Computed values

We ran HSE on a Bi-on-Mg substitution in MgZnSe2 in P-4m2, No. 115 (ordered phase of the alloy) and found that its distance from the Bi atom to its nearest neighbour, Se (charge -1) is 2.79 Å and its displacement of the Bi atom from the lattice site (charge -1) is 0.86 Å.